First-principles data

According to r²SCAN, indium triphosphide (No. 166) (cell and coordinates from the r²SCAN meta-GGA) has a product of bulk resistivity and electron mean free path for current along a, with constant mean free path of 91.3 ×10⁻¹⁶ Ω m², a c-axis ρ₀λ figure of merit in the constant-mean-free-path approximation of 88.7 ×10⁻¹⁶ Ω m² and a constant-mean-free-path ρλ (harmonic mean over the three principal axes) of 90.4 ×10⁻¹⁶ Ω m².

According to r²SCAN, a free-standing 1.74 nm thick (110) film of Ag (Fm-3m) (12 atomic layers, 300 K, current along [1-10], by projection on atomic spheres) has a relative contribution of atomic layer 1 from the top to the ballistic conductance of 8.0 %, a relative contribution of atomic layer 2 from the top to the ballistic conductance of 8.2 %, a relative contribution of atomic layer 3 from the top to the ballistic conductance of 8.4 %, a relative contribution of atomic layer 4 from the top to the ballistic conductance of 8.3 %, a relative contribution of atomic layer 5 from the top to the ballistic conductance of 8.5 % and a relative contribution of atomic layer 6 from the top to the ballistic conductance of 8.5 %.

At the r²SCAN+rVV10//rev-vdW-DF2 level, the reaction CH2C* → CHC* + H* on Hf/N-terminated HfN(100) (remark: not checked against measurements; the program warned about an electronic state) shows a reaction energy with each species adsorbed separately of -0.43 eV.

According to B2GP-PLYP-D3(BJ)//ωB97X-D3(BJ), the electron-induced ion-pair dissociation of gaseous AlCl2(AsH3) into AsH3⁺ and AlCl2⁻ (remark: not checked against measurements) has a thermochemical threshold at 0 K of 7.84 eV.

According to harmonic transition-state theory on RPBE//rev-vdW-DF2, the dissociation step *CNH → *NH + *C on the (0001) facet of Ru has a lg(k_fwd/s⁻¹) at 200 °C of 1.3, a lg(k_fwd/s⁻¹) at 300 °C of 3.3, a lg(k_fwd/s⁻¹) at 400 °C of 4.7 and a log10 of the reverse rate constant in s⁻¹ at 300 °C, per site at unit coverages of -3.1.

At the r²SCAN+rVV10 level, the reaction C=C + HF → C(F)-CH of one molecule with one C=C bond in amorphous C96H54 (a-C:H, [H] = 36 at.%) (at one 1.37 Å bond picked for a low product, with the attacked C bonded to 1 H and 2 C, and the double bond's other C to 3 C at angles of 108° and 127° to the bond, in the product) (remark: the glass is a bond-switching model) shows a partial charge of the attacked carbon from Bader analysis of 0.48 e, a Bader charge of the double bond's other C of -0.03 e, a partial charge (Bader) on the molecule's F of -0.67 e and a q_Bader(transferred H) of 0.06 e.

At the r²SCAN level, interstitial H near the interface of HfO2/SiO2 on Si(110) (2.3 Å into the amorphous HfO2 from interface 3, the second interface of SiO2 with HfO2, bonded to 1 O at charge +1, bonded to 3 Hf at charge -1, Fermi level at the VBM of Si, against H2 molecules) (remark: one site in one model; its depth differs with its charge; not checked against measurements) shows a defect formation energy E_f for q = +1 of -0.31 eV.

At the rev-vdW-DF2 level, the reaction SiHOC(CH3)(CHC(CH3)(O))* → SiOC(CH3)(CHC(CH3)(O))* + H* on Rh(111) (remark: this method missed its lab check) shows an activation energy from the adsorbed reactant of 0.23 eV.

According to r²SCAN molecular dynamics, one impact of a neutral 30 eV Ar atom on graphite(0001) (incident along the normal, on a line that passes 0.70 Å from C at the top and 0.72 Å from C at the top, slab at 0 K, at the moment of the greatest force on the projectile) (remark: one trajectory, not a mean) has a force felt by the impacting particle of 27.7 eV/Å, an internuclear distance between the projectile and the closest C atom of 1.63 Å, a projectile depth coordinate measured from the host's highest atom (positive into the solid) of -1.14 Å and a projectile kinetic energy Ek of 9.65 eV.

According to transition-state theory on ωB97M-V//r²SCAN+rVV10, the reaction O-H* + SiMe2(tBu)(NMe2) → O-SiMe2(tBu)* + HNMe2 (SiMe2(tBu)(NMe2) = (tert-butyl)(dimethylamino)dimethylsilane) on amorphous HfO2 with 6.7 OH per nm² (1.19 nm² cell, gas at 10 Pa) (remark: r2SCAN+rVV10 missed its lab check on sticking probabilities; one patch of a glass that a learned potential made) has a base-10 logarithm of the per-site net rate in s⁻¹ at 150 °C, assuming no competing reactions of -7.2, a base-10 logarithm of the per-site net rate in s⁻¹ at 250 °C, assuming no competing reactions of -6.6, a base-10 logarithm of the per-site net rate in s⁻¹ at 350 °C, assuming no competing reactions of -6.2 and a base-10 logarithm of the per-site net rate in s⁻¹ at 450 °C, assuming no competing reactions of -5.9.

According to GGA-PBEsol, Ta at the Σ11 (113) symmetric tilt grain boundary about [1-10] in bcc Mo (one solute per 0.99 nm² of boundary area) (remark: only its sign in r2SCAN was checked against measurements) has a change in ideal work of separation per segregant atom, Rice-Wang thermodynamic model, segregant at its most favourable site on either fracture surface (negative if embrittling) of 0.47 eV.

At the PBE0-D3(BJ)//ωB97X-D3(BJ) level, gaseous ZnFI (name: fluoroiodozinc) (remark: not checked against measurements; probably a little low, as the bonds to iodine come out too short) shows a vertical electron affinity EA_v of 0.44 eV and an anion vertical detachment energy of 2.28 eV.

According to r²SCAN+rVV10, the reaction Hf-O + H2O → Hf-OH + H-O of one molecule with one Hf-O bond in amorphous Hf2Si2O5N2 (at one 2.02 Å bond picked for a low transition state, with the attacked Hf bonded to 3 O and 2 N, and the leaving O to 3 Hf at angles of 122° and 133° to the bond, in the product) (remark: a learned potential made the glass; other bonds change too; the attacked bond doesn't fully break) has a partial charge of the attacked hafnium from Bader analysis of 2.60 e, a q_Bader(leaving O) of -1.34 e, a partial charge (Bader) on the molecule's O of -1.32 e and a q_Bader(transferred H) of 0.67 e.

At the CCSD(T)//ωB97X-D3(BJ) level, the gas-phase ion-pair formation e⁻ + Si(SiMe3)Cl2 → SiCl2⁻ + SiMe3⁺ + e⁻ (remark: not checked against measurements) shows a thermochemical threshold at 0 K of 6.86 eV.

According to PBE0-D3(BJ), the gas-phase reaction BiH2(OMe) → BiH + MeOH has a modulus of the imaginary harmonic frequency of the transition structure of 1440 1/cm, a TS Bi-H bond distance (cleaving bond) of 1.864 Å, a TS Bi-O bond distance (cleaving bond) of 2.262 Å and a r‡(O···H), forming of 1.421 Å.

At the r²SCAN level, zirconium dioxide (No. 137) (tetragonal structure, in shear on (010) along [100], other stresses relaxed) (remark: past the first instability in r2SCAN) shows a deformation energy (10.5% strain in shear) of 64.7 meV atom⁻¹, a deformation energy (14% strain in shear) of 112.6 meV atom⁻¹, a deformation energy (17.5% strain in shear) of 171.7 meV atom⁻¹, a deformation energy (19.5% strain in shear) of 208.8 meV atom⁻¹, a deformation energy (21% strain in shear) of 238.4 meV atom⁻¹ and a deformation energy (21.9% strain in shear) of 255.7 meV atom⁻¹.

According to optB88-vdW//rev-vdW-DF2, *CNH → *CN + *H on Mo3Si(110) (Si-terminated) (remark: not checked against measurements) has a reaction energy with each species adsorbed separately of 0.45 eV.

According to rev-vdW-DF2//r²SCAN+rVV10, Mo(NtBu)2(NMe2)2 adsorbed on amorphous Al2O3 with 7.2 OH per nm² (undissociated, 0.45 molecules/nm²) (remark: not checked against measurements; one small patch, and a learned potential made the glass; the surface is metastable, as it has a lower form; at best metastable, as a reacted form is lower in r2SCAN+rVV10; a bond of the surface opens) has an energy of adsorption, negative when adsorption is favorable of -1.48 eV.

At the HSE06 on r²SCAN geometries level, an In atom (with a share of the trapped electrons; neighbours O at 2.11, 2.13 and 2.21 Å; nearest metal Zn at 2.53 Å; 1.99 Å from the defect) at an O vacancy (charge 0; the missing O was bonded to 1 In and 2 Zn; nearest metals In at 2.0 Å, Zn at 2.2 Å, Zn at 2.6 Å, Ga at 3.1 Å and Ga at 3.3 Å) in low-density a-InGaZnO4 (ρ = 4.75 g/cm³) (remark: such values missed their lab check, which had only other elements; a learned potential made the glass; includes a lasting rearrangement of the glass; the sign means little, as η is near 1) shows a QCC C_Q for In-115 of -471 MHz and a quadrupolar asymmetry parameter ηQ of 0.89.

According to rev-vdW-DF2, the band of the bend of OH bonded to Ge (2 modes per cell) at the reacting site after the step O-H* + MoO2Cl2 → O-MoO2Cl* + HCl on 2×1-reconstructed (100) face of germanium with each row consisting of identically oriented OH–Ge–Ge–H dimers (cell area 1.3 nm²) (remark: the product may have lower forms) has an ω_harm (intensity-weighted mean) of 890 1/cm.

At the HSE06-D3(BJ)//r²SCAN+rVV10 level, the reaction O-H* + Ru(C6H6)(chd) → O-Ru(chd)(C6H6·H)* (Ru(C6H6)(chd) = (benzene)(1,3-cyclohexadiene)ruthenium) on amorphous SiO2 with 4.1 OH per nm² (1.45 nm² cell) (remark: r2SCAN+rVV10 missed its lab check on barriers; a lower path may exist; one patch of a glass that a learned potential made; the slab has a lower form) shows an Ea from the adsorbed state of 2.11 eV and a ΔE‡ relative to the separated reactants of 0.92 eV.

According to r²SCAN+rVV10, B1-phase AlN with Zn occupying 25% and W occupying 8.33% of cation sites (unstressed, disorder represented by a single Al32Zn12W4N48 quasirandom cell) (remark: not checked against measurements) has a lattice parameter a of 4.147 Å.

According to HISS, two H sitting in one O vacancy of amorphous In-Zn oxide having In:Zn = 1:1 (EF at the conduction band edge, referenced to half the total energies of O2 and H2) (remark: a learned potential made the glass; not checked against measurements) has a formation energy spread (1σ) over sites at charge +2 of 0.12 eV and a formation energy spread (1σ) over sites at charge 0 of 0.45 eV.

At the ωB97M(2)//PBE0-D3(BJ) level, the gas-phase reaction WOCl4(NHMe2) → WOCl4 + HNMe2 (remark: this method missed its lab check) shows a bond dissociation enthalpy, ΔH_298 of 111.3 kJ/mol.

According to r²SCAN+rVV10, TiCl4 adsorbed on bare GaN(10-10) (coverage 1.01 per nm², intact) (remark: not checked against measurements; partly dissociated, with a bond stretched by over 18%) has an energy of adsorption, negative when adsorption is favorable of -3.51 eV.

At the transition-state theory on r²SCAN-D4//PBE0-D3(BJ) with Lindemann falloff level, the gas-phase reaction Rh(cod)Cp → Rh(cyclo[CH2CH2CHCHCH2CHCHCH]) + CpH (cod: 1,5-cyclooctadiene) (remark: the same calculation in ωB97M-V missed its lab check on main-group rates; the saddle lies below the separated products; a ground state's spin is unsure) shows a log10 of the pressure-dependent rate constant in s⁻¹ at 300 °C and 100 Pa of N2 of -15.4.

According to rev-vdW-DF2, adsorbed H2O on Si-terminated CoSi2(111) has a d(O_ads–Si_surf), shortest of 2.11 Å and an adsorbate O–H bond length of 0.98 Å.

According to rev-vdW-DF2, the surface reaction MoNF5(ads) → MoNF4(ads) + F(ads) on the Mo/N-terminated (001) plane of β-Mo2N (remark: this method puts whole depositions too far uphill) has a reaction energy with each species adsorbed separately of -1.41 eV.

According to r²SCAN, a Ga atom (with a share of the trapped electrons; neighbours O at 1.89, 1.90 and 1.96 Å; nearest metal Ga at 2.49 Å; 2.37 Å from the defect) at interstitial H (charge -1; as a hydroxyl; nearest metals Zn at 2.3 Å, Ga at 2.4 Å, Ga at 2.4 Å, In at 2.8 Å and In at 3.2 Å) in amorphous In-Ga-Zn oxide (In:Ga:Zn = 1:3:2) (remark: a learned potential made the glass; metals trap two of the electrons, and in HSE06 such forms are almost never as stable as charge +1; includes a lasting rearrangement of the glass) has a change in s-orbital occupation in the atomic sphere relative to the same atom in the defect-free structure of 0.09.

At the r²SCAN+rVV10 level, the reaction Si3H8(g) → Si2H5* + SiH3* (dissociative adsorption; the two halves go to facing atoms of two dimer rows) at whichever two nearby dimer atoms give the lowest path (bare Si and bare Si) on clean Si(001)-(2×1) (2.36 nm² surface cell) (remark: this method missed its lab check on barriers; a lower path may exist; a state with two lone dangling bonds may have a lower, spin-polarized form; its electronic state is in doubt) shows an activation barrier from the adsorbed state of 1.08 eV, a ΔETS with reactants at infinite separation as reference of 0.31 eV, a barrier for the reverse reaction of 2.77 eV and a max(Ej − Ei) over all states i and later states j of the reaction path of 1.08 eV.

At the LC-ωPBE-D3(BJ)/SMD//B3LYP-D4 with no outer waters level, the aqueous half-reaction [MoO2F(OH)(H2O)2] + H⁺ + e⁻ ⇌ [MoOF(OH)2(H2O)2] (remark: the same calculation in ωB97M-V/SMD missed its lab check; the method's mean absolute error on like measurements is 0.44 V) shows an E°_red (vs. SHE) of 0.30 V.

At the LDA on r²SCAN+rVV10 geometries level, FE Hf0.5Zr0.5O2(001) (Pca2_1) between (001)-oriented iridium plates with no voltage across them (ferroelectric: ordered alloy, 8 cation layers, single domain, electrodes: FCC Ir strained to the ferroelectric, interfaces: abrupt, polarization reference: cubic fluorite) (remark: the same calculation in HSE06 missed its lab check; the electrode is strained by up to 7.4%; an electrode reconstructed) shows an n-type Schottky barrier with polarisation pointing away from the interface of 1.92 eV, a Φn (P pointing toward the interface) of 2.35 eV, a hole barrier height for polarization directed away from the interface of 2.06 eV and a Φp (P pointing toward the interface) of 1.64 eV.